* Sr2Ag2Ge, (010) surface slab, about 12 Å thick (on the ordered crystal's own axes), with Au for the outermost Ag: DFT-PBEsol E_vac − EF 3.01 eV
* AlSb (Cm), (010) surface, 6.4 Å film: hybrid DFT (HSE06) (remark: doubtful: it includes the strain energy of another functional's geometry) specific surface energy 0.29 J m-2
* Hf2Rh2Au (P4/mbm), (100) face, 3.7 Å film: DFT-PBEsol average distance from each atom to its closest neighbor 2.657 Å, geometric slab thickness excluding atomic radii 2.686 Å, min. internuclear distance 2.608 Å
* Sn3PtS8 (P2/m), 2D sheet, 1 layer: r²SCAN+D3(BJ) formation energy from the elements -0.50 eV atom⁻¹
* SrGeN2 (P2_1/c), (001) face, 7.9 Å film: SCAN+rVV10 conduction band minimum below the vacuum level 1.80 eV
* MgLa2Cu3Zn4 (P-4m2), neutral Cu vacancy (5-fold site), 30-atom cell, from the pure elements: DFT-PBEsol formation enthalpy 0.69 eV
* MgCdSeTe (R3m), (11-20) surface, 4.4 Å film: r²SCAN+D3(BJ)-ATM E_vac − E_VBM 6.12 eV
* MgSc3Pd2, (110) surface slab, about 12 Å thick, with Cd for the outermost Mg: DFT-PBEsol E_vac − EF 3.62 eV
* Sr3Ga2P4 (C2/c), gallium-site mercury (Hg_Ga), 1 in 8: hybrid DFT (HSE06) calculated largest energy gap near the Fermi level 1.613 eV, calculated gap between the highest occupied and lowest unoccupied levels 0.000 eV
* Co4PtNi (P6/mmm), neutral platinum vacancy (V_Pt), 36-atom cell, from the pure elements: PET-OMat-S (machine-learned potential) formation enthalpy 1.88 eV
* Sn5GeSi2C4 (P1): MACE-MPA-0 (machine-learned potential) formation energy from the elements 0.54 eV atom⁻¹
* Zr3Pt2PdZn3 (P-62m), (10-10) face, 18.6 Å film: hybrid DFT (HSE06) E_vac − EF 4.03 eV